Within DFT-r2SCAN, Sr2CeCu2S5 [C2/m] is found to have a V/N of 22 Å3/atom.